Computed values

crystal	space group	case	method	result	experimental value
monoclinic Al2Sr3P4	C2/c	Na on the Sr site (Na_Sr)	r2SCAN, against HSE06's band edges	donor transition level below the conduction band minimum 1.82 eV; distance of the deepest charge transition level from the closer band edge 0.16 eV; defect acceptor level above the valence band edge 0.16 eV	-
orthorhombic PtSi (210) surface	-	-	r²SCAN	vacuum work function 5.23 eV	PtSi (Pnma): work function 4.97 eV
cubic V3Ga2Ca3O12	Ia-3d	-	HSE06	calculated minimum vertical gap between the valence and conduction bands 2.82 eV; calculated electronic band gap Eg with SOC included 2.82 eV	-
trigonal GaZnIO6	P321	-	r2SCAN+rVV10	formation energy -1.18 eV/atom	-
cubic NiGeTe (100) surface	P2_13	no spin	r²SCAN	vacuum work function 4.68 eV	-
monoclinic Sr4SiTeSe	Cc	-	r2SCAN+rVV10	K0 33 GPa	-
tetragonal Y2NH3	I-42d	-	HSE06	calculated Eg 2.80 eV	-
Ag4PbMg13In2Te20	I-4	-	r2SCAN+rVV10	formation energy -0.72 eV/atom	-
tetragonal Nb2Zr2NaGe2O (001) surface	P4/nmm	-	r²SCAN	vacuum work function 1.59 eV	-
CuNi2Te2	Pmm2	(010) surface, no spin	r²SCAN	surface formation energy 0.28 J/m²	-
rhombohedral CeBN2	R-3c	-	HSE06	calculated minimum vertical gap between the valence and conduction bands 2.12 eV; calculated electronic band gap Eg with SOC included 1.98 eV	-
monoclinic Ir3Ni3Ca2Sr	C2	-	r²SCAN	density ρ 10.09 g/cm^3; cohesive energy of the solid 4.91 eV/atom; DOS(EF) 0.579 per eV per atom	-